PBEsol on HSE06 geometries predicts that C on O's site next to interstitial H in alpha-Al2O3 (space group R-3c) (charge 0, spin 1/2, about C1 symmetry) has a net spin on all the Al atoms of 0.10 electrons, a net spin on all the C atoms of 0.61 electrons, a net spin on all the H atoms of 0.06 electrons and a net spin on all the O atoms of 0.23 electrons.
one-shot HSE06 on r2SCAN+rVV10 orbitals and geometries gives a suspended 8-cation-layer-thick TiO2 membrane cut parallel to the (100) plane of anatase (I41/amd) (both in-plane lattice parameters strained by -2%, bare faces) (remark: not checked against measurements; one-shot gaps come out too wide in this compound; the k-mesh can miss a band edge) an electron affinity (from the bulk band edge, mean of both faces) of 4.06 eV.
RPBE on r2SCAN geometries predicts that dissolved In in WSi2 (space group I4/mmm) (rich limits set by the pure elements or spontaneous vacancies, ignoring other compounds) (remark: the same calculation in r2SCAN missed its lab check; may not be converged with the cell's size; this route is in doubt) has an equilibrium activation energy of diffusion by Si vacancies, from its most stable site (W-rich) of 1.95 eV and an equilibrium activation energy of diffusion by Si vacancies, from its most stable site (Si-rich) of 2.41 eV.
RPBE + defect scattering theory predicts that the Co_Nb defect in tetragonal niobium trialuminide (Al3Nb) (space group I4/mmm) (D0₂₂ phase) (remark: not checked against measurements; only the initial slope, as a whole at.% may add far less) has a residual resistivity in the dilute limit (averaged over directions) of 134 μΩ cm per at.%.